Q: What does LDA on r²SCAN+rVV10 geometries give for Ti in place of Hf at the 180° domain wall on (010) in polar orthorhombic (Pca21) HfO2 (with the tetragonal pattern kept and the polar layers in register, charge 0, defect at (0, 0, 0) of the non-polar parent's cell, one defect per 53 Å² of wall, wall moving with oxygen staying in its cation tetrahedron) (remark: not checked against measurements; may be far too low, as this method favours a form midway through the step)?
A: The barrier for the wall to step through the defect (easier direction) is 0.228 eV, the barrier for the wall to step through the defect (harder direction) is 0.269 eV and the barrier for the same area of wall without the defect is 0.191 eV.

Task: estimate the DD-PBE0 on HSE06 geometries result for a complex of a Hf-on-Al substitution and a Ga-on-Al substitution in wurtzite AlN (charge 0, spin 1/2, about C1 symmetry, nucleus: Ga with 4 N at 1.93 to 1.95 Å, part of the defect, 3.14 Å from the atom with the most spin) (remark: rough, as it's sensitive to the k-mesh; the isotropic part lacks core polarization).
Answer: isotropic ⁶⁹Ga hyperfine coupling a -11.4 MHz and axial ⁶⁹Ga hyperfine coupling b (A∥ = a + 2b) -0.91 MHz

Q: What does DFT-PBEsol give for the band of the As-Si stretch of Si bonded to As and three C (one mode per cell) at the reacting site after the step SiMe3(NMe2) → SiMe3* + NMe2* on uncovered GaAs(110) (1.4 nm² cell) (remark: not checked against measurements; the product may have lower forms)?
A: The infrared intensity (per cell, field normal to the surface) is 5.6 km/mol.

Task: estimate the DFT-r2SCAN result for a vacant O site with NH introduced, near the interface of amorphous La2O3 on amorphous SiO2 (1.8 Å into the amorphous La2O3 from interface 1) (remark: one site in one model; a lower electronic state wasn't relaxed; not checked against measurements).
Answer: binding energy (positive if bound) relative to a free NH radical (charge 0 before and after) 6.64 eV

Task: estimate the LAK on r²SCAN geometries result for an O atom (bonded to 3 In and 1 Zn; 3.89 Å from the defect) at an O vacancy holding one H (charge -1; as H on metal; the missing O was bonded to 3 In and 1 Zn; nearest metals In at 2.1 Å, In at 2.1 Å, Zn at 2.2 Å, In at 2.6 Å and Zn at 3.7 Å) in amorphous In-Ga-Zn oxide (In:Ga:Zn = 10:1:1) (remark: such values missed their lab check; a learned potential made the glass; it may ionize in a larger cell; metals trap two of the electrons, and in HSE06 such forms are almost never as stable as charge +1).
Answer: quadrupole coupling C_Q of ¹⁷O 3.04 MHz

Q: What does rev-vdW-DF2 give for Ru/Si-terminated CsCl-type RuSi(110) precovered with 14.4 Si per nm², with CHCHC adsorbed (0.97 nm² cell)?
A: The shortest bond from adsorbate C to surface Si is 1.85 Å, the longest C-C bond length within the adsorbate is 1.49 Å and the C-H bond length within the adsorbate is 1.10 Å.

Task: estimate the rev-vdW-DF2 result for the band of the antisymmetric Ir-O stretch of O bonded to C and Ir (mixed with the C-C stretch of CH3 bonded to C; one mode per cell) at the reacting site after the step Si-H* + Ir(acac)3 → Si-Ir(acac)2* + Hacac on Si(100)-(2×1), with one H on each dimer atom (1.2 nm² cell) (remark: the product may have lower forms).
Answer: mean length of the stretching bonds 2.012 Å

Task: estimate the DFT-r2SCAN result for the polar o-phase of ZrO2 (Pca2₁) ((011) film at -2% biaxial strain, uniform polarization reversal with the polar and spacer layers swapping roles) (remark: the same calculation in r2SCAN+rVV10 missed its lab check; real films switch at far lower fields).
Answer: intrinsic coercive field from the path's steepest slope (forward) 9.2 MV/cm and intrinsic coercive field from the path's steepest slope (backward) 9.2 MV/cm

Task: estimate the PBEsol + Landauer transport result for the fcc Rh Σ9 (114)[1-10] symmetrical tilt grain boundary containing Mn (substituting for Rh, 0.82 solute atoms per nm²) (remark: the same calculation in r2SCAN missed its lab check on pure metals' clean boundaries; what a magnetic solute adds depends strongly on the functional; may not be converged).
Answer: specific resistance of one spin channel alone (spin up) 0.903 fΩ m² and specific resistance of one spin channel alone (spin down) 0.923 fΩ m²

Q: What does DFT-r2SCAN give for a Zn atom (bonded to 5 O at 2.01 to 2.23 Å) in amorphous InGaZnO_x (In/Ga/Zn molar ratio 5/1/6) (defect-free, quenched sample 5) (remark: such values missed their lab check; a learned potential made the glass)?
A: The quadrupole coupling C_Q of ⁶⁷Zn is 13.3 MHz and the field-gradient asymmetry η is 0.43.

Task: estimate the rev-vdW-DF2 result for enol H(hfac) adsorbate on clean Pd(111) (coverage 0.95 per nm², intact) (remark: the same calculation in r2SCAN+rVV10 missed its lab check).
Answer: adsorption energy (negative if bound) -1.25 eV

Q: What does rev-vdW-DF2 give for Ir(CH2CHCH2) adsorbed on Ir(100) (remark: this method missed its lab check)?
A: The formation energy (against Ir(s), CH4(g) and H2(g)) is 2.10 eV.